{"compound": "gas-phase reaction In(nPr)Cl2 → InCl2 + nPr", "method": "PBE0-D3(BJ)", "In-L bond length in the reactant (L = leaving ligand, bound through C) [Å]": 2.147, "total Wiberg-Mayer bond order to the dissociating ligand": 0.85, "reciprocal of the compliance constant of the bond that breaks [N/m]": 187, "Bader fragment charge of the leaving ligand before dissociation [e]": -0.22, "non-ZPE-corrected dissociation energy to fragments in their unrelaxed geometries [kJ mol⁻¹]": 279}
{"compound": "single gas-phase pair of neutral Ca and Hf atoms", "system": "energies in the center-of-mass system, collision at zero impact parameter, lowest state found", "method": "scalar-relativistic LDA", "remark": "not checked against measurements; lacks spin-orbit coupling, which matters here", "minimum approach distance at an energy of 1 eV [Å]": 2.019, "minimum approach distance at an energy of 3 eV [Å]": 1.849, "minimum approach distance at an energy of 10 eV [Å]": 1.607, "minimum approach distance at an energy of 30 eV [Å]": 1.354, "minimum approach distance at an energy of 100 eV [Å]": 1.071}